Simulation summary

amorphous In-Ga-Zn oxide (In:Ga:Zn = 1:4:1), Ga atom (bonded to 4 O; to 5 O without the defect; 2.57 Å from the defect) at an O vacancy (charge 0; the missing O was bonded to 1 In and 2 Ga; nearest metals Ga at 1.8 Å, In at 1.8 Å, Ga at 2.6 Å, Ga at 3.3 Å and Ga at 3.3 Å)
functional: r2SCAN
remark: not checked against measurements; a learned potential made the glass; with the core hole its sign may differ
initial-state Ga 1s binding energy relative to the average for gallium in the defect-free film: -0.20 eV
initial-state Ga 1s core-level binding energy shift relative to the same atom in the defect-free structure: 0.14 eV

indium gallium oxide (amorphous, 1 In per 2 Ga), Ga atom (bonded to 4 O; 2.48 Å from the defect) at interstitial H (charge +1; as a hydroxyl; nearest metals Ga at 2.4 Å, Ga at 2.5 Å, In at 2.6 Å, Ga at 2.9 Å and In at 3.3 Å)
functional: r2SCAN
remark: not checked against measurements; a learned potential made the glass; includes a lasting rearrangement of the glass; without the cell's charged background, about 0.2 eV higher per unit of positive charge; with the core hole its sign may differ
initial-state Ga 1s binding energy relative to the average for gallium in the defect-free film: 0.22 eV
initial-state Ga 1s core-level binding energy shift relative to the same atom in the defect-free structure: 0.15 eV

amorphous In-Ga oxide (In:Ga = 1:5), Ga atom (bonded to 4 O; 3.84 Å from the defect) at interstitial H (charge +1; as a hydroxyl; nearest metals Ga at 2.3 Å, Ga at 2.5 Å, Ga at 2.7 Å, In at 2.9 Å and In at 3.1 Å)
functional: r2SCAN
remark: not checked against measurements; a learned potential made the glass; without the cell's charged background, about 0.2 eV higher per unit of positive charge; with the core hole its sign may differ
initial-state Ga 1s binding energy relative to the average for gallium in the defect-free film: 0.02 eV
initial-state Ga 1s core-level binding energy shift relative to the same atom in the defect-free structure: -0.05 eV

gallium zinc oxide (amorphous, 5 Ga per 1 Zn), Ga atom (bonded to 5 O; to 4 O without the defect; 2.59 Å from the defect) at interstitial H (charge -1; as a hydroxyl; nearest metals Ga at 2.4 Å, Ga at 2.6 Å, Zn at 2.6 Å, Ga at 2.7 Å and Zn at 2.9 Å)
functional: r2SCAN
remark: not checked against measurements; a learned potential made the glass; metals trap two of the electrons; includes a lasting rearrangement of the glass; without the cell's charged background, about 0.2 eV higher per unit of positive charge; with the core hole its sign may differ
initial-state Ga 1s binding energy relative to the average for gallium in the defect-free film: 0.55 eV
initial-state Ga 1s core-level binding energy shift relative to the same atom in the defect-free structure: 0.34 eV

gallium zinc oxide (amorphous, 1 Ga per 1 Zn), Ga atom (bonded to 4 O; to 5 O without the defect; 3.83 Å from the defect) at interstitial H (charge -1; as a hydroxyl; nearest metals Ga at 2.4 Å, Zn at 2.5 Å, Zn at 2.5 Å, Ga at 2.8 Å and Ga at 3.0 Å)
functional: r2SCAN
remark: not checked against measurements; a learned potential made the glass; metals trap two of the electrons; without the cell's charged background, about 0.2 eV higher per unit of positive charge; with the core hole its sign may differ
initial-state Ga 1s binding energy relative to the average for gallium in the defect-free film: -0.06 eV
initial-state Ga 1s core-level binding energy shift relative to the same atom in the defect-free structure: -0.07 eV